Computed values

crystal  case  theory  remark  molecular adsorption energy (negative if bound) [eV]
OH-terminated amorphous HfO2 (6.7 OH nm⁻²)  tetrakis(ethylmethylamido)hafnium adsorbed on a full inhibitor layer of ethanol (bound by EtOH + OH* → C2H5O* + H2O; 5.9 per nm²), lateral cell area: 1.19 nm²  r²SCAN+rVV10  not checked against measurements; crowded by its periodic images; one patch of a glass that a learned potential made  -0.94